Calculated properties

With r2SCAN, we obtain for BaPdSiGe2 [I4mm] a lattice constant a of 4.546 Å, a lattice constant c of 10.20 Å, a density of 6.570 g/cm³, a mean distance to the nearest neighbour of 2.708 Å and a shortest distance between two atoms of 2.516 Å.
With r2SCAN, we obtain for the (001) face of FeCo4Ni7 [P-1] (18.0 Å thick) a density of states within about 0.2 eV of the Fermi level of 0.822 states/eV per atom, a spin polarisation near the Fermi level of -68.44 % and a largest spin moment on one atom of 3.080 μB.
With PBEsol, we obtain for C15 LaRh2 [Fd-3m] (remark: doubtful: the average over energy may be far from the value at the Fermi level itself, and can even change the other way) a density of states within about 0.4 eV of the Fermi level of 0.730 states/eV per atom.
Calculations on the (11-20) surface of CaScB4 [P6/mmm] (9.5 Å film) with HSE06 (remark: doubtful: it includes the strain energy of another functional's geometry) yield a surface energy of 2.2 J/m2.